Task: estimate the r²SCAN result for SnAlMg₁₄ (P6̄m2, no. 187).
Answer: magnetic moment 0.00 μB/atom

Task: estimate the r2SCAN+rVV10 result for CdAgTlTe₃ (Cm, no. 8).
Answer: magnetic moment 0.00 μB/atom

Q: What does r²SCAN give for Cu₂GeSe₂S (Cmc2₁, no. 36)?
A: The magnetic moment is 0.00 μB/atom.

Task: estimate the r²SCAN result for InNaSi₂O₆ pyroxene.
Answer: magnetic moment 0.00 μB/atom